First-principles data

crystal & case & method & remark & result \\
\hline
low-cristobalite SiO$_2$(101) (single-silanol coverage: 4.9 nm⁻²) & band of the umbrella of CH3 bonded to C (mixed with the wag of CH2 bonded to C and N; 8 modes per cell) at the reacting site after the step O-H* + Hf(NEt2)4 → O-Hf(NEt2)3* + HNEt2, cell area 1.6 nm² & r2SCAN+rVV10 & such values missed their lab check in r2SCAN+rVV10; the product may have lower forms & harmonic wave number of the lowest-energy mode in the band 1368 cm-1; position of the band's highest-lying mode in the harmonic approximation 1384 cm-1 \\
hydroxylated monoclinic HfO$_2$(-111) slab carrying 2.3 terminal OH groups, 2.3 bridging OH groups and 2.3 H$_2$O molecules per square nanometer of surface & Zr atom (in C9H17N2Zr; bonded to 2 N and 5 C, and to 2 O of the surface) of the adsorbed product of the step O-H* + ZrCp(NMe2)3 → O-Zr(C5H5)(NMe2)2* + HNMe2, θ = 0.76 nm⁻² & HSE06 ΔSCF on r2SCAN+rVV10 geometries & not checked against measurements; the product may have lower forms; less sure for a transition metal in a compound & Zr 3d5/2 core-level binding-energy shift relative to Zr bonded to 3 N and 5 C in gaseous ZrCp(NMe2)3 0.04 eV \\
beryllium in place of an iridium atom in amorphous Ir$_{45}$Ta$_{55}$ & avg. over sites & r2SCAN meta-GGA & this method missed its lab check; a learned potential made the glass; only 2 sites gave a value; sites were chosen for an easy hop of the host's atom & activation energy of the vacancy hop relative to that of Ir itself (difference in barriers minus vacancy binding) 0.35 eV \\
amorphous Ga-Zn mixed oxide with a molar Ga-to-Zn ratio of 1:2 & Zn atom (bonded to 4 O; 3.80 Å from the defect) at an O vacancy (charge +2; the missing O was bonded to 1 Ga and 2 Zn; nearest metals Zn at 2.0 Å, Ga at 2.0 Å, Zn at 2.2 Å, Ga at 3.2 Å and Zn at 3.2 Å) & HSE06 on r2SCAN geometries & such values missed their lab check; a learned potential made the glass; includes a lasting rearrangement of the glass & ⁶⁷Zn NMR quadrupolar coupling parameter C_Q 32.1 MHz \\